α-cristobalite SiO2(101) surface with 4.9 single silanol groups per nm², C atom (in C7H12NZr; bonded to 3 H and N; one of 2 alike) of the adsorbed product of the step O-Zr(C5H5)(NMe2)2* → O-ZrH(C5H5)(NMe2)* + MeN=CH2 (earlier: ZrCp(NMe2)3 binds at O-H and loses NMe2 as HNMe2), adsorption density 0.61 nm⁻² | HSE06 ΔSCF on r2SCAN+rVV10 geometries (remark: its lab check passed, but had no case like this; the product may have lower forms) | C 1s binding energy (referenced to the vacuum level of the adsorbate-free surface, calibrated to one measured line): 290.92 eV